Simulation summary

* Cd$_{2}$HgS$_{3}$ (Cc): PBEsol, with the gap widened to HSE06's electronic permittivity with the gap widened to HSE06's 6.2, static permittivity with the gap widened to HSE06's 11.8
* PdSSn (P2$_{1}$3): PBEsol, with the gap widened to HSE06's electronic permittivity with the gap widened to HSE06's 28.5, static permittivity with the gap widened to HSE06's 40.1
* BaCdS$_{2}$ (Pnma): PBEsol, with the gap widened to HSE06's electronic permittivity with the gap widened to HSE06's 5.4, static permittivity with the gap widened to HSE06's 65.6
* AlGa$_{3}$P$_{4}$ (I$\bar{4}$2m): PBEsol, with the gap widened to HSE06's electronic permittivity with the gap widened to HSE06's 8.7, static permittivity with the gap widened to HSE06's 10.8
* AgCs$_{3}$Se$_{2}$ (R$\bar{3}$c): PBEsol, with the gap widened to HSE06's electronic permittivity with the gap widened to HSE06's 3.4, static permittivity with the gap widened to HSE06's 6.9
* Er1 O2 Rb1 (R$\bar{3}$m): PBEsol, with the gap widened to HSE06's (remark: 4f levels left out) electronic permittivity with the gap widened to HSE06's 3.4, static permittivity with the gap widened to HSE06's 18.0
* monoclinic Cu$_{2}$S$_{3}$Si: PBEsol, with the gap widened to HSE06's electronic permittivity with the gap widened to HSE06's 7.3, static permittivity with the gap widened to HSE06's 9.1
* Al$_{5}$CuTe$_{8}$ (P$\bar{4}$2m): PBEsol, with the gap widened to HSE06's electronic permittivity with the gap widened to HSE06's 7.7, static permittivity with the gap widened to HSE06's 9.9
* Bi$_{2}$OS$_{2}$ (P4/nmm): PBEsol, with the gap widened to HSE06's electronic permittivity with the gap widened to HSE06's 15.1, static permittivity with the gap widened to HSE06's 95.4
* S$_{2}$Se$_{2}$SnSr$_{2}$ (Ama2): PBEsol, with the gap widened to HSE06's electronic permittivity with the gap widened to HSE06's 5.2, static permittivity with the gap widened to HSE06's 12.1
* In$_{2}$MgO$_{6}$Sn (R3), carriers: holes: PBEsol, with the gap widened to HSE06's electronic permittivity with the gap widened to HSE06's 3.9, static permittivity with the gap widened to HSE06's 11.6
* Al2S3 (R-3c): PBEsol, with the gap widened to HSE06's electronic permittivity with the gap widened to HSE06's 6.4, static permittivity with the gap widened to HSE06's 13.8
* SrZn2As2 (P-3m1): PBEsol, with the gap widened to HSE06's electronic permittivity with the gap widened to HSE06's 11.9, static permittivity with the gap widened to HSE06's 21.0
* Ba$_{2}$BrP$_{7}$ (P2$_{1}$/m): PBEsol, with the gap widened to HSE06's electronic permittivity with the gap widened to HSE06's 6.3, static permittivity with the gap widened to HSE06's 12.9
* Al$_{2}$MgN$_{4}$Si (Pmn2$_{1}$), carriers: holes: PBEsol, with the gap widened to HSE06's electronic permittivity with the gap widened to HSE06's 4.0, static permittivity with the gap widened to HSE06's 8.1
* cristobalite-type boron arsenate: PBEsol, with the gap widened to HSE06's electronic permittivity with the gap widened to HSE06's 2.7, static permittivity with the gap widened to HSE06's 5.3
* rhombohedral AlBiO$_{3}$ (R3c): PBEsol, with the gap widened to HSE06's electronic permittivity with the gap widened to HSE06's 5.1, static permittivity with the gap widened to HSE06's 32.0
* BaMg$_{2}$P$_{2}$ (P$\bar{3}$m1): PBEsol, with the gap widened to HSE06's electronic permittivity with the gap widened to HSE06's 7.7, static permittivity with the gap widened to HSE06's 16.5